Computed values

| Formula | Space group | Functional | Result |
|---|---|---|---|
| Ti2Ni2Zn | P4/mbm | r2SCAN | mean Bader charge on titanium atoms 1.37 e; mean Bader charge on nickel atoms -1.22 e; mean Bader charge on zinc atoms -0.30 e |
| C₂₀H₁₅NO₃ | P1̄, triclinic | r2SCAN+rVV10 | n-type DOS effective mass 10 m0; effective density of states for electrons at T = 300 K 8e+20 cm⁻³; energy difference between the first and second conduction bands 0.13 eV; effective mass (holes) 8.8 m0; hole density-of-states effective mass 8.3 m0; effective DOS N_v (T = 300 K) 6e+20 cm⁻³ |